Simulation summary

Q: What does SevenNet-0+D3(BJ) (machine-learned potential) give for SrCF (C2/m) (remark: without LO-TO splitting)?
A: The highest zone-center phonon frequency is 1943 cm-1.

Task: estimate the HSE06 hybrid DFT result for BiAlF6 (R-3) (at 16 GPa).
Answer: calculated smallest direct gap 6.826 eV

Q: What does r2SCAN meta-GGA give for orthorhombic GaAl2B2N5 (Imm2)?
A: The longest distance from N to its first shell of neighbours is 1.925 Å.

Task: estimate the r2SCAN+D3(BJ) result for 1T-SnSe2 (P-3m1).
Answer: calculated band gap 0.93 eV
In the lab, it shows a band gap of 0.97 eV (CdI2 type, single crystal, 300 K, indirect, forbidden transitions, optical absorption edge).